Calculated properties

Crystal, Symmetry, Case, Method, Remark, Result
CdHgSe2, R3m, -, PBE+D3(BJ), doubtful: it includes the strain energy of another functional's geometry, energy per atom referenced to the P4/mmm structure -61.51 meV atom⁻¹
Ba2SnTiO6, Fm-3m, -, rSCAN, doubtful: it includes the strain energy of another functional's geometry, energy per atom referenced to the P4/mmm structure -10.91 meV atom⁻¹
Ca2ZrTiO6, Amm2, -, DFT (PBE), doubtful: it includes the strain energy of another functional's geometry, energy per atom referenced to the P4/mmm structure -32.14 meV atom⁻¹
Sr2SnTiO6, P4/mmm, initialized in the P4mm phase, DFT (PBEsol), -, energy per atom referenced to the P4/mmm structure 0.00 meV atom⁻¹
Ba2ZrTiO6, Fm-3m, -, rigid-ion Morse (force field), -, energy per atom referenced to the P4/mmm structure -17.12 meV atom⁻¹
Ba2ZrHfO6, Fm-3m, -, DFT (PBE), -, energy per atom referenced to the P4/mmm structure -0.71 meV atom⁻¹
CuIn, R-3m, -, DFT (LDA), doubtful: it includes the strain energy of another functional's geometry, energy per atom referenced to the P4/mmm structure 45.53 meV atom⁻¹
CdZnO2, R-3m, -, AM05, -, energy per atom referenced to the P4/mmm structure -73.36 meV atom⁻¹
LiCuH2, P63/mmc, -, DFT (PBE), -, energy per atom referenced to the P4/mmm structure 72.73 meV atom⁻¹
Pb2ZrSnO6, P4mm, -, DFT (PBE), doubtful: it includes the strain energy of another functional's geometry, energy per atom referenced to the P4/mmm structure -28.55 meV atom⁻¹
Cd2SSe, R-3m, -, revPBE, doubtful: it includes the strain energy of another functional's geometry, energy per atom referenced to the P4/mmm structure -9.84 meV atom⁻¹
Mg3ZnO4, Pm-3m, -, rigid-ion Morse (force field), -, energy per atom referenced to the P4/mmm structure 0.59 meV atom⁻¹
HfTiO4, Cmmm, -, PBEsol+U, -, energy per atom referenced to the P4/mmm structure -119.9 meV atom⁻¹
MgZnO2, P3m1, -, rSCAN, doubtful: it includes the strain energy of another functional's geometry, energy per atom referenced to the P4/mmm structure 10.95 meV atom⁻¹
Ba2FeNbO6, Fm-3m, -, SCAN, doubtful: it includes the strain energy of another functional's geometry, energy per atom referenced to the P4/mmm structure -32.96 meV atom⁻¹
FeSi2, P6/mmm, -, PET-OMat-S (machine-learned potential), -, energy per atom referenced to the P4/mmm structure 636.7 meV atom⁻¹
B2 NbRu, -, -, DFT (PBE), doubtful: it includes the strain energy of another functional's geometry, energy per atom referenced to the P4/mmm structure 22.85 meV atom⁻¹
PtMn, R-3m, -, DFT (PBEsol), not the ground state, energy per atom referenced to the P4/mmm structure 192.5 meV atom⁻¹; Poisson's ratio (Voigt–Reuss–Hill average) 0.344; polycrystalline longitudinal sound velocity 4.247 km/s; vt (polycrystal) 2.072 km/s; Debye temperature from elastic wave velocities 284.6 K
Sr2PbTiO6, I4/m, -, DFT (LDA), doubtful: it includes the strain energy of another functional's geometry, energy per atom referenced to the P4/mmm structure -59.53 meV atom⁻¹
L11 NiCu, R-3m, -, MACE-MPA-0 (machine-learned potential), -, energy per atom referenced to the P4/mmm structure -29.29 meV atom⁻¹
CuCl2, Fm-3m, -, DFT (LDA), doubtful: it includes the strain energy of another functional's geometry, energy per atom referenced to the P4/mmm structure 187.6 meV atom⁻¹
Pb2SnTiO6, R3m, -, PBEsol+U, doubtful: it includes the strain energy of another functional's geometry, energy per atom referenced to the P4/mmm structure -19.01 meV atom⁻¹
NaBiTi2O6, R3, -, DFT (PBE), -, energy per atom referenced to the P4/mmm structure -48.94 meV atom⁻¹
ScPb2TaO6, P4/mmm, started as Pmmm, SevenNet-l3i5 (machine-learned potential), -, energy per atom referenced to the P4/mmm structure 0.00 meV atom⁻¹